DFT results

CaScPt2Ga2 in P-3m1, neutral Sc-on-Pt antisite, 36-atom cell, from the pure elements / DFT-PBEsol / E_f 2.3 eV
PdRh₂Sb in I4/mmm, No. 139, neutral vacancy on the Rh sublattice, supercell size: 32 atoms, reference: pure elements / hybrid DFT (HSE06) (remark: doubtful: it includes the strain energy of another functional's geometry) / E_f 0.4 eV
C₄MoNb₂Ti in I4̄m2, No. 119, neutral antisite Ti on the Nb sublattice (site 2 of 2), supercell size: 32 atoms, reference: pure elements / hybrid DFT (HSE06) (remark: doubtful: it includes the strain energy of another functional's geometry) / E_f -0.9 eV
Al₃NbPt₁₂ in P4/mmm, No. 123, neutral vacancy on the Pt sublattice (site 4 of 5), supercell size: 32 atoms, reference: pure elements / hybrid DFT (HSE06) (remark: doubtful: it includes the strain energy of another functional's geometry) / E_f 2.0 eV
Sc5RhPd4 in P4/mmm, neutral Pd vacancy (8-fold site), 40-atom cell, from the pure elements / r²SCAN+SOC (remark: doubtful: it includes the strain energy of another functional's geometry) / E_f 2.2 eV
PtTe₂ in Pa3̄, No. 205, neutral vacancy on the Te sublattice, 24-atom host supercell, Pt-rich regime / DFT-PBEsol (remark: doubtful) / E_f 1.3 eV
MgPb₆S₇ in P1̄, No. 2, neutral Li interstitial defect, supercell size: 28 atoms, reference: pure elements / OFR2 (remark: doubtful: it includes the strain energy of another functional's geometry) / E_f -0.2 eV
CCr₂N₃Ti₂ in R3̄m, No. 166, neutral vacancy on the Cr sublattice, supercell size: 32 atoms, reference: pure elements / MS-B86bl (remark: doubtful: it includes the strain energy of another functional's geometry) / E_f 2.0 eV
Ag₂Al₆Ga in C2/m, No. 12, neutral Ne interstitial defect, supercell size: 27 atoms, reference: pure elements / r²SCAN+SOC (remark: doubtful: it includes the strain energy of another functional's geometry) / E_f 3.5 eV
Ca₂GeSi₃Zn₄ in P4̄m2, No. 115, neutral vacancy on the Ca sublattice, supercell size: 30 atoms, reference: pure elements / PET-OMat-S (machine-learned potential) / E_f 2.4 eV
CuNbRu₂ in P4/mmm, No. 123, neutral antisite Cu on the Nb sublattice, supercell size: 32 atoms, reference: pure elements / DFT-PBEsol / E_f 2.3 eV
MgCdZn2Se4 in P3m1, neutral Cd-on-Mg antisite, 32-atom cell, from the pure elements / hybrid DFT (HSE06) / E_f 1.3 eV
As₃Yb₄ in I4̄3d, No. 220, neutral H interstitial defect, 28-atom host supercell, Yb-rich regime / DFT (r2SCAN) / E_f 0.8 eV
Zr5Sn3Si in P63/mcm, neutral Sn vacancy, 36-atom cell, from the pure elements / PET-OMAD-S (machine-learned potential) / E_f 3.5 eV
AgPd₂Sn in P4/mmm, No. 123, neutral Pd interstitial, supercell size: 32 atoms, reference: pure elements / DFT-PBEsol / E_f 2.9 eV
Mg₂Pt₅Sb in Pbam, No. 55, neutral vacancy on the Sb sublattice, supercell size: 32 atoms, reference: pure elements / r²SCAN+SOC (remark: doubtful: it includes the strain energy of another functional's geometry) / E_f 1.5 eV